Within HSE06, interstitial O near the interface of amorphous Hf0.5Zr0.5O2 on amorphous SiO2 (5.8 Å into the amorphous Hf0.5Zr0.5O2 from interface 2, bonded to 2 O at charge +2, bonded to 1 Hf + 2 Zr at charge -2) (remark: one site in one model; its depth differs with its charge) is found to have a net magnetic moment (spin only) in charge state +1 of 1 μB, a distance from the O atom to its nearest bonded neighbour, O, charge state +1 of 1.309 Å, an atomic charge of O in the intrinsic atomic orbital basis, charge state +1 of -0.09 e and a max. Hirshfeld spin per atom (O, q = +1) of 0.65 μB. an O vacancy with added H near the interface of SiO2 on the polar faces of Al0.25Ga0.75N (amorphous SiO2 on Al0.25Ga0.75N(0001) (metal polarity), interface 1, 1.0 Å into the SiO2) was studied in HSE06 (remark: one site in one model), where its net magnetic moment (spin only) in charge state +1 equals 0.00 μB, its shortest bond distance from the H atom, to a neighbouring Si, charge state +1 equals 1.563 Å and its atomic charge of H in the intrinsic atomic orbital basis, charge state +1 equals -0.22 e. the (V_O + H) complex near the interface of a HfO2/SiO2 stack on a Si(001) substrate (model 2) (in the silicon, 0.0 Å away from interface 1 with SiO2, top (001) face) was studied in HSE06 (remark: one site in one model), where its net magnetic moment (spin only) in charge state +1 equals 0.00 μB, its shortest bond distance from the H atom, to a neighbouring Si, charge state +1 equals 1.675 Å and its atomic charge of H in the intrinsic atomic orbital basis, charge state +1 equals -0.17 e. substitutional Ga on the As site near the interface of HfO2 on GaAs(110) (GaAs side of interface 1 (upper (110) face, against HfO2), 7.3 Å deep, coordinated by 4 Ga) was studied in HSE06 (remark: one site in one model), where its net magnetic moment (spin only) in charge state 0 equals 0.00 μB, its distance from the Ga atom to its nearest bonded neighbour, Ga, charge state 0 equals 2.389 Å and its atomic charge of Ga in the intrinsic atomic orbital basis, charge state 0 equals -0.17 e. Within HSE06, an O vacancy plus H close to the interface between monoclinic-phase HfO2(001) and amorphous SiO2 (d = 2.5 Å from interface 1 into m-HfO2) (remark: one site in one model) is found to have a net magnetic moment (spin only) in charge state +1 of 0.00 μB, a shortest bond distance from the H atom, to a neighbouring Hf, charge state +1 of 2.029 Å and an atomic charge of H in the intrinsic atomic orbital basis, charge state +1 of -0.31 e. Within HSE06, a Si vacancy near the SiO2/Si(111) interface (3.8 Å on the Si side of interface 2, site bonded to 4 Si atoms) (remark: one site in one model) is found to have a net magnetic moment (spin only) in charge state -1 of 1 μB, a d_min(Si–Si) across the vacancy, q = -1 of 2.59 Å and a max. Hirshfeld spin per atom (Si, q = -1) of 0.29 μB. Si on Ga's site with added H near the interface of Al2O3 on GaN(0001) (6.1 Å into the GaN from interface 1, the Ga face, (0001), of GaN against Al2O3) was studied in HSE06 (remark: one site in one model; the passivant doesn't stay bonded at the defect), where its net magnetic moment (spin only) in charge state +1 equals 1 μB and its max. Hirshfeld spin per atom (Ga, q = +1) equals 0.31 μB. Within HSE06, As_Ga near the interface of pseudomorphic In0.5Ga0.5As on InP(001) (depth 5.2 Å in In0.5Ga0.5As from interface 1, 4 As nearest neighbours) (remark: one site in one model) is found to have a net magnetic moment (spin only) in charge state 0 of 0.00 μB, a distance from the As atom to its nearest bonded neighbour, As, charge state 0 of 2.574 Å and an atomic charge of As in the intrinsic atomic orbital basis, charge state 0 of 0.21 e. Within HSE06, interstitial Si near the interface of SiO2 on Si3N4 (2.4 Å into the amorphous Si3N4 from interface 1, bonded to 2 N + 1 O + 1 Si at charge +2, bonded to 2 N + 1 Si at charge -2) (remark: one site in one model; the defect moves or rebonds away from this site; its depth differs with its charge) is found to have a net magnetic moment (spin only) in charge state -1 of 1 μB, a shortest bond distance from the Si atom, to a neighbouring N, charge state -1 of 1.740 Å, an atomic charge of Si in the intrinsic atomic orbital basis, charge state -1 of 0.72 e and a max. Hirshfeld spin per atom (Si, q = -1) of 0.53 μB. an O vacancy with added H and F near the interface of amorphous Al2O3 on amorphous SiO2 (1.2 Å into the amorphous Al2O3 from interface 1) was studied in HSE06 (remark: one site in one model), where its net magnetic moment (spin only) in charge state +2 equals 0.00 μB. Within HSE06, Si on C's site near the interface of nitrided SiO2 on the polar faces of 4H-SiC (3.1 Å into the 4H-SiC from interface 2, the C face, (000-1), of 4H-SiC against nitrided SiO2, at a site bonded to 4 Si) (remark: one site in one model) is found to have a net magnetic moment (spin only) in charge state -1 of 1 μB, a shortest bond distance from the Si atom, to a neighbouring C, charge state -1 of 2.029 Å, an atomic charge of Si in the intrinsic atomic orbital basis, charge state -1 of 0.25 e and a max. Hirshfeld spin per atom (Si, q = -1) of 0.16 μB. Within HSE06, In on Hf's site near the interface of amorphous HfO2 on amorphous In3GaZn2O8 (1.2 Å into the amorphous HfO2 from interface 1, at a site bonded to 6 O) (remark: one site in one model) is found to have a net magnetic moment (spin only) in charge state 0 of 1 μB, a shortest bond distance from the In atom, to a neighbouring O, charge state 0 of 2.048 Å, an atomic charge of In in the intrinsic atomic orbital basis, charge state 0 of 1.19 e and a max. Hirshfeld spin per atom (O, q = 0) of 0.82 μB. Within HSE06+D3(BJ), an O vacancy with added Cl near the interface of amorphous HfO2 on monolayer WSe2 (z = 2.0 Å into amorphous HfO2, with z = 0 at interface 1) (remark: one site in one model) is found to have a net magnetic moment (spin only) in charge state +1 of 0.00 μB, a shortest bond distance from the Cl atom, to a neighbouring Hf, charge state +1 of 2.558 Å and an atomic charge of Cl in the intrinsic atomic orbital basis, charge state +1 of -0.29 e. Within HSE06, N replacing O, plus added H, near the interface of an amorphous Al2O3 layer on amorphous InGa3Zn2O8 (z = 6.3 Å into amorphous InGa3Zn2O8, with z = 0 at interface 1) (remark: one site in one model; the passivant doesn't stay bonded at the defect) is found to have a net magnetic moment (spin only) in charge state +6 of 0.00 μB. one F atom on free-standing graphene with one N_4V_2 centre (a divacancy whose 4 rim atoms are N) (at the point of landing) was studied in r2SCAN+rVV10 (remark: the spin state depends on the k-mesh), where its total spin magnetic moment equals 1 μB. Ge-site N complexed with H in the vicinity of the Ge(001)–GeO2 interface (at a depth of 4.0 Å in the Ge from interface 1) was studied in HSE06 (remark: one site in one model), where its net magnetic moment (spin only) in charge state -2 equals 0.00 μB.